Calculated properties

An ordered monolayer of the carboxylic acid C13H26O2 (R-COOH → RCOO* + H*, R = dodecyl, H* on a surface anion) on pristine (0001) face of the α polymorph of Al<sub>2</sub>O<sub>3</sub> (packing density 2.56 molecules/nm², 1 per supercell) was studied in BEEF-vdW on rev-vdW-DF2 geometries (remark: this kind of calculation missed its lab check; such changes were mostly too negative), where its change in work function on coating (the step in the vacuum level, with no band bending) equals -0.91 eV.
An ordered monolayer of the amine C12H27N (R-NH2 → RNH2*, R = dodecyl) on bare rutile SnO2(110) (4.66 molecules per nm², 2 per cell) was studied in BEEF-vdW on rev-vdW-DF2 geometries (remark: this kind of calculation missed its lab check; sensitive to the slab's thickness; such changes were mostly too negative; not every molecule is bonded to the surface), where its change in work function on coating (the step in the vacuum level, with no band bending) equals -2.34 eV.